DFT results

Calculations on a surface Ru atom (bonded to 9 Ru, and to N of the adsorbate; 0.1 Å above the adsorbate-free surface's top heavy atom; one of 2 alike) beside the adsorbed product of the step SiMe3(NMe2) → SiMe3* + NMe2* on Ru(0001) (clean surface) (coverage 0.99 per nm²) with r2SCAN+rVV10 (remark: the product may have lower forms) yield a shortest bond length Ru-Ru of 2.60 Å, a longest bond length Ru-Ru of 2.75 Å and a bond length Ru-N (to the adsorbate) of 2.13 Å.